r2SCAN ΔSCF on HSE06 geometries run on N-incorporated SiO2 on 4H-SiC(11-20), Si atom (bonded to 1 O at 1.64 Å, 2 N at 1.76 to 1.77 Å and 1 C at 1.85 Å; 3.5 Å from the defect's centre; 0.8 Å into the 4H-SiC from the interface) at interstitial H (charge -1; 3.8 Å into the 4H-SiC from the interface) in a stack (remark: atoms' shifts narrowly missed their lab check; one small model of the interface; the frozen core made Si's shifts 12% too large in test molecules) finished: ΔEB(Si 2p) relative to the same atom in the defect-free system = -0.53 eV
HSE06 ΔSCF run on SiO2 on Si(110), Si atom (bonded to 3 Si at 2.35 to 2.42 Å; 3.5 Å from the defect's centre; 6.8 Å into the Si from the other interface) at a Si vacancy (charge -2; 8.6 Å into the Si from the interface) in a stack (remark: atoms' shifts narrowly missed their lab check; one small model of the interface; the frozen core made Si's shifts 12% too large in test molecules) finished: Si 2p core-level shift relative to the mean binding energy inside defect-free Si = -1.08 eV
r2SCAN ΔSCF on HSE06 geometries run on Si4O5N2 on (001) silicon, Si atom (bonded to 2 O at 1.62 to 1.67 Å and 1 N at 1.75 Å; 1.4 Å from the defect's centre; 3.4 Å into the amorphous Si4O5N2 from the interface) at an O vacancy (charge 0; 4.7 Å into the amorphous Si4O5N2 from the interface) in a stack (remark: atoms' shifts narrowly missed their lab check; one small model of the interface; a final state kept from drawing electrons into an empty level; the frozen core made Si's shifts 12% too large in test molecules; includes this model's interface dipole) finished: Si 2p core-level shift relative to the mean binding energy inside defect-free Si = 2.92 eV
PBEsol ΔSCF on r2SCAN geometries run on HfSiO4 (space group I4_1/amd), defect pair of a H interstitial defect and a P-on-Si substitution, charge -2, atom: Si with 1 H at 1.55 Å, 4 O at 1.73 to 1.78 Å and 1 P at 2.30 Å, 1.5 Å from the defect (remark: such values missed their lab check; the frozen core may make Si's shifts 10 to 20% too large) finished: EB(Si 2p) − EB(Si 2p, perfect crystal) = -1.51 eV
PBEsol ΔSCF on HSE06 geometries run on amorphous SiO2/amorphous InGaZnO4 heterostructure, Si atom (bonded to 4 O at 1.57 to 1.77 Å; 2.8 Å from the defect's centre; 4.6 Å into the amorphous SiO2 from the interface) at an O vacancy (charge +2; 3.2 Å into the amorphous SiO2 from the interface) in a stack (remark: atoms' shifts narrowly missed their lab check; one small model of the interface; includes a wider rearrangement of the stack; atoms move off their sites; the frozen core made Si's shifts 12% too large in test molecules; not converged with the cell's size) finished: silicon 2p binding energy minus its average over the interior of the amorphous SiO2 lacking the defect = 1.80 eV, Si 2p core-level shift in the initial-state approximation, relative to the average for atoms inside the amorphous SiO2 in the absence of the defect = 1.99 eV
r2SCAN ΔSCF on HSE06 geometries run on SiO2 on Si0.5Ge0.5(001) pseudomorphic to Si, Si atom (bonded to 3 O at 1.62 to 1.65 Å and 1 Si at 2.56 Å; 1.3 Å from the defect's centre; 1.7 Å into the amorphous SiO2 from the interface) at an O vacancy (charge 0; 2.2 Å into the amorphous SiO2 from the interface) in a stack (remark: atoms' shifts narrowly missed their lab check; one small model of the interface; the alloy is an ordered stand-in; the frozen core made Si's shifts 12% too large in test molecules; includes this model's interface dipole) finished: Si 2p core-level shift relative to the mean binding energy inside defect-free Si0.5Ge0.5 = 3.25 eV
r2SCAN ΔSCF run on 4H-SiC (space group P6_3mc), Rh-on-Si substitution, 4H polytype, charge +1, on the Si site with 4 C at 1.89 to 1.90 Å, atom: Si with 4 C at 1.88 to 1.90 Å, 3.1 Å from the defect (remark: such values missed their lab check; the frozen core may make Si's shifts 10 to 20% too large) finished: Si 2p BE shift referenced to the same crystallographic site in the pristine host = 0.34 eV, Si 2p core-level binding energy shift relative to the average over Si sites in the perfect crystal = 0.36 eV, Si 2p initial-state CLS vs. the equivalent site in defect-free bulk = 0.39 eV, final-state term of the Si 2p CLS (referenced to the equivalent site in the defect-free bulk) = -0.05 eV
HSE06 ΔSCF run on HfO2 on (001) silicon, Si atom (bonded to 1 O at 1.70 Å and 2 Si at 2.41 to 2.43 Å; 3.9 Å from the defect's centre; 0.3 Å into the Si from the interface) at an O vacancy with added H (charge +1; 1.7 Å into the amorphous HfO2 from the interface) in a stack (remark: atoms' shifts narrowly missed their lab check; one small model of the interface; atoms move off their sites; the passivant doesn't stay bonded at the defect; the frozen core made Si's shifts 12% too large in test molecules) finished: Si 2p core-level shift relative to the mean binding energy inside defect-free Si = 1.29 eV